ordered Hf$_{0.25}$Zr$_{0.75}$Br$_{2}$ [R3m, rhombohedral] by rVV10 => electron effective mass m* 0.60 m_e
KSnAlF$_{6}$ [P1, triclinic] by DFT (r2SCAN) (remark: doubtful) => electron effective mass m* 0.74 m_e
K$_{2}$LiScI$_{5}$Br [Cm, monoclinic] by DFT (r2SCAN) (remark: doubtful) => electron effective mass m* 2.08 m_e
AgAlSiS$_{4}$ [I$\bar{4}$, tetragonal] by N12 => electron effective mass m* 0.43 m_e
BaTiF$_{6}$ [Fm$\bar{3}$m, cubic] by DFT-PBEsol (remark: doubtful) => electron effective mass m* 4.80 m_e
NaLiAg2Sr2S4 [Cm] by DFT (LDA) => electron effective mass m* 0.20 m_e
SrPb2Te3 [P-3m1] by DFT (r2SCAN) => electron effective mass m* 0.20 m_e
Ba$_{6}$MoWO$_{12}$ [R$\bar{3}$, rhombohedral] by DFT (r2SCAN) => electron effective mass m* 1.61 m_e
LiInZrSe$_{3}$ [P2$_{1}$/m, monoclinic] by hybrid DFT (HSE06) => electron effective mass m* 0.86 m_e
Cs$_{3}$OI [Pm$\bar{3}$m, cubic] by revTPSS => electron effective mass m* 0.33 m_e
KRhSSe [R3m, rhombohedral] by DFT-PBEsol => electron effective mass m* 0.37 m_e
MgCdZn$_{2}$O$_{4}$ [Pmm2, orthorhombic] by DFT (r2SCAN) => electron effective mass m* 0.22 m_e
YSc$_{2}$In$_{3}$Se$_{6}$ [C2/m, monoclinic] by DFT (LDA) (remark: doubtful: the gap is so narrow that the bands may be inverted) => electron effective mass m* 0.72 m_e
Na$_{2}$HgBr$_{3}$Cl [Amm2, orthorhombic] by BEEF-vdW => electron effective mass m* 0.47 m_e
ScCuSnS3 [Ama2] by DFT-PBEsol => electron effective mass m* 0.52 m_e
Rb$_{2}$SnBrCl$_{3}$I$_{2}$ [Fmm2, orthorhombic] by DFT (r2SCAN) => electron effective mass m* 0.40 m_e
Cd$_{2}$PbO$_{4}$ [C2/m, monoclinic] by DFT-PBEsol => electron effective mass m* 0.83 m_e [expt.: Cd2PbO4 (amorphous): electron mass = 0.3 m_e]
AgSnGaF$_{6}$ [P312, trigonal] by hybrid DFT (HSE06) => electron effective mass m* 0.59 m_e
CsBe4P3 [P4/mmm] by TASK => electron effective mass m* 0.29 m_e
ZnGa$_{2}$O$_{4}$ [Imma, orthorhombic] by r2SCAN+D4 => electron effective mass m* 0.25 m_e
Cd$_{2}$HgAsI$_{3}$ [Pm, monoclinic] by DFT-PBEsol => electron effective mass m* 0.13 m_e
RbNaNb$_{2}$O$_{6}$ [Pm, monoclinic] by DFT (LDA) (remark: doubtful: the cell's symmetry or starting geometry may have kept it from a lower structure) => electron effective mass m* 0.40 m_e
CdAgPO$_{4}$ [I$\bar{4}$, tetragonal] by DFT (r2SCAN) => electron effective mass m* 0.42 m_e
K$_{2}$AgLiTeSe [I2$_{1}$2$_{1}$2$_{1}$, orthorhombic] by DFT (LDA) => electron effective mass m* 0.17 m_e
ordered In0.5Ga0.5AlO3 [R-3] by r2SCAN+D3(BJ) => electron effective mass m* 0.34 m_e
InGa$_{5}$B$_{2}$As$_{8}$ [R3m, rhombohedral] by HISS+SOC => electron effective mass m* 0.15 m_e
Mg$_{2}$Cd$_{2}$Hg$_{2}$Te$_{3}$S$_{3}$ [C2, monoclinic] by DFT-PBEsol => electron effective mass m* 0.08 m_e
Y$_{2}$S$_{2}$BrI [Pmm2, orthorhombic] by r2SCAN+rVV10 => electron effective mass m* 0.71 m_e
Na4AuIBrCl [P2/m] by DFT (r2SCAN) => electron effective mass m* 0.35 m_e
VBrCl [P3m1, trigonal] by rVV10 (remark: not the ground state; doubtful) => electron effective mass m* 1.23 m_e
Sr$_{3}$Ca$_{3}$As$_{4}$P$_{2}$ [P$\bar{6}$2m, hexagonal] by hybrid DFT (HSE06) => electron effective mass m* 0.21 m_e
Li2PbBr4 [C2/m] by AM05 => electron effective mass m* 0.49 m_e